First-principles data

We ran PET-OMAD-S (machine-learned potential) on SrPbS2 [P4/mmm] and found that its mixing energy relative to PbS and SrS in the Fm-3m structure is -16.09 meV per atom.
We ran DFT (r2SCAN) on AsBiSc2 [P63/mmc, No. 194] (at a pressure of 1.5 GPa) and found that its cell length a is 4.005 Å, its c is 13.42 Å, its mass per unit volume is 6.661 g cm⁻³, its ⟨dNN⟩ is 2.803 Å and its average distance from the As site to its 6 nearest neighbors is 2.745 Å.
When Ga2AlP3 [Pmm2] is calculated with r²SCAN+rVV10, the calculated min. direct gap is 1.870 eV.
We ran hybrid DFT (HSE06) on ordered ZrTa0.5Nb2.5S6 [P1, No. 1] and found that its calculated band-gap energy is 1.05 eV.
When ordered TiSSe0.5Te0.5 [P3m1, No. 156] is calculated with BEEF-vdW, the V/N is 23.3 Å³/atom.
We ran PBEsol+DMFT on the titanium cobalt germanide TiCo2Ge [I4/mmm, No. 139] and found that its max. long-lived d moment (PM state) is 0.489 μ_B, its largest unscreened (instantaneous) d-shell local moment is 1.437 μ_B and its ratio of the quasiparticle effective mass to the band mass is 1.872.
We ran DFT (PBEsol) on SrPt3Ga4 [P4/mmm] and found that its average DOS within approximately ±0.2 eV of the Fermi level is 0.450 states/eV per atom, its Hill shear modulus is 23.73 GPa, its modulus of elasticity (Hill average) is 66.50 GPa, its C11 is 141.8 GPa, its C12 is 82.83 GPa and its C13 is 104.8 GPa.
We ran SG4 on ordered CdGe0.5Si0.5As2 [I-4, No. 82] (at a pressure of 3 GPa) (remark: without LO-TO splitting) and found that its highest optical phonon frequency at Γ is 399 cm⁻¹.
We ran DFT (r2SCAN) on S2Sc2Te [Immm, No. 71] (ε_biax = +1.5% in the (100) plane) and found that its cell length a is 3.883 Å, its length of lattice vector b is 5.169 Å, its c is 12.82 Å, its mass per unit volume is 3.635 g cm⁻³, its ⟨dNN⟩ is 2.639 Å and its minimum first-shell distance around S is 2.568 Å.
When Ag2CdTiTe4 [I-42m] is calculated with PET-OMat-S (machine-learned potential), the V/N is 33.2 Å³/atom.
We ran PET-OMAD-S (machine-learned potential) on C4NbSiV2 [P3m1, No. 156] (remark: without LO-TO splitting) and found that its highest optical phonon frequency at Γ is 749 cm⁻¹.
We ran r²SCAN+rVV10 on ordered K2NaAs0.5Sb0.5 [P-6m2, No. 187] and found that its heat of formation is -0.54 eV atom⁻¹.